According to B2GP-PLYP-D3(BJ)//ωB97X-D3(BJ), the gas-phase dissociative ionization e⁻ + MgEt2 → MgEt + C2H5⁺ + 2 e⁻ (remark: not checked against measurements) has a reaction threshold energy from thermochemistry at 0 K of 10.35 eV.
According to B2GP-PLYP-D3(BJ)//ωB97X-D3(BJ), the gas-phase dissociative ionization e⁻ + ZrCp(NMe2) → ZrCp⁺ + NMe2 + 2 e⁻ (remark: not checked against measurements) has a reaction threshold energy from thermochemistry at 0 K of 9.34 eV.
According to r²SCAN-D4//ωB97X-D3(BJ), the gas-phase electron-impact dissociative ionization e + WF4Cl → WF3Cl⁺ + F + 2e (remark: not checked against measurements) has a reaction threshold energy from thermochemistry at 0 K of 13.35 eV.
At the PBE0-D3(BJ)//ωB97X-D3(BJ) level, the breakup of a free Re(OH) molecule into atomic rhenium and OH⁻ on electron capture (remark: not checked against measurements; includes a large, rough spin-orbit shift) shows a reaction threshold energy from thermochemistry at 0 K of 2.02 eV.
At the PBE0-D3(BJ)//ωB97X-D3(BJ) level, the gas-phase dissociative electron attachment e⁻ + Hf(OEt)4 → Hf(OEt)3 + OEt⁻ (remark: not checked against measurements) shows a reaction threshold energy from thermochemistry at 0 K of 3.40 eV.
At the B2GP-PLYP-D3(BJ)//ωB97X-D3(BJ) level, the gas-phase dissociative electron attachment e⁻ + MoCl3(NMe2) → MoCl2(NMe2)⁻ + Cl (remark: not checked against measurements) shows a reaction threshold energy from thermochemistry at 0 K of 2.31 eV.
According to PBE0-D3(BJ)//ωB97X-D3(BJ), the gas-phase dissociative electron attachment e⁻ + HC3N → C2H + CN⁻ (parent molecule: cyanoacetylene) (remark: not checked against measurements) has a reaction threshold energy from thermochemistry at 0 K of 2.93 eV.
According to PBE0-D3(BJ)//ωB97X-D3(BJ), the gas-phase dissociative ionization e⁻ + Ta(NEt2)3 → Ta(NEt2)2⁺ (rearranged) + NEt2 + 2 e⁻ (remark: not checked against measurements; a ground state's spin is unsure) has a reaction threshold energy from thermochemistry at 0 K of 8.90 eV.
At the CCSD(T)//ωB97X-D3(BJ) level, the gas-phase ion-pair dissociation e⁻ + SO2H2 → HSO2⁺ (rearranged) + H⁻ + e⁻ (remark: not checked against measurements) shows a reaction threshold energy from thermochemistry at 0 K of 10.14 eV.
At the B2GP-PLYP-D3(BJ)//ωB97X-D3(BJ) level, the gas-phase ion-pair formation e⁻ + GeMe3(SiMe3) → GeMe2(SiMe3)⁺ + CH3⁻ + e⁻ (remark: not checked against measurements) shows a reaction threshold energy from thermochemistry at 0 K of 9.29 eV.
At the ωB97M-V//ωB97X-D3(BJ) level, the gas-phase dissociative ionization e⁻ + 4-NCC6H4NH2 → C7H4N (SMILES N#Cc1cc[c]cc1) + NH2⁺ + 2 e⁻ (parent molecule: 4-aminobenzonitrile) shows a reaction threshold energy from thermochemistry at 0 K of 15.70 eV.
According to r²SCAN-D4//ωB97X-D3(BJ), the gas-phase dissociative electron attachment e⁻ + AlH(NMe3) → Al(NMe3) + H⁻ (remark: not checked against measurements) has a reaction threshold energy from thermochemistry at 0 K of 2.31 eV.
At the B2GP-PLYP-D3(BJ)//ωB97X-D3(BJ) level, the gas-phase dissociative electron attachment e⁻ + CuClBr → CuCl⁻ + Br (remark: not checked against measurements; the double hybrid and the other functionals disagree) shows a reaction threshold energy from thermochemistry at 0 K of 0.03 eV.
According to CCSD(T)//ωB97X-D3(BJ), the gas-phase electron-impact dissociative ionization ZrBr + e⁻ → Zr⁺ + Br + 2e⁻ (remark: not checked against measurements; includes a large, rough spin-orbit shift; a ground state's spin is unsure; an atom's spin-orbit lowering may be too small) has a reaction threshold energy from thermochemistry at 0 K of 10.45 eV.
According to ωB97M-V//ωB97X-D3(BJ), the gas-phase dissociative electron attachment e⁻ + GeMe2(SiH3) → GeMe(SiH3) + CH3⁻ (remark: not checked against measurements) has a reaction threshold energy from thermochemistry at 0 K of 2.15 eV.
According to r²SCAN-D4//ωB97X-D3(BJ), the reaction CoOF2(g) + e⁻ → CoF2⁺(g) + O⁻(g) + e⁻ (remark: not checked against measurements) has a reaction threshold energy from thermochemistry at 0 K of 12.06 eV.